First-principles data

According to r2SCAN on HSE06 geometries, Cd on Al's site in α-Al2O3 in R-3c (charge +1, spin 1, about C3 symmetry, nucleus: O with 4 Al at 1.85 to 2.00 Å, 3.81 Å from the atom with the most spin, mean of 3 alike) (remark: in a test radical the isotropic part was over 25% off the all-electron value) has an isotropic ¹⁷O HFCC of -4.24 MHz and a ¹⁷O dipolar hyperfine coupling T (A∥ = a_iso + 2T) of -3.37 MHz.

At the r2SCAN on HSE06 geometries level, the Nb_Zr–Cl_O complex in monoclinic zirconium(IV) oxide (charge 0, spin 1, on the O site with 3 Zr at a mean 2.09 Å, about C1 symmetry, nucleus: O with 3 Zr at 2.15 to 2.24 Å and 1 Nb at 2.24 Å, 2.24 Å from the atom with the most spin) (remark: in a test radical the isotropic part was over 25% off the all-electron value) shows an isotropic ¹⁷O HFCC of -1.28 MHz and a ¹⁷O dipolar hyperfine coupling T (A∥ = a_iso + 2T) of 0.99 MHz.